Calculated properties

Within TM, neutral antisite copper on the aluminum sublattice (next to 12 Al) in CuAl7 (P1) (32-atom cell) is found to have a mean density of states in a window of roughly ±0.4 eV centred on E_F of 0.343 states/eV per atom.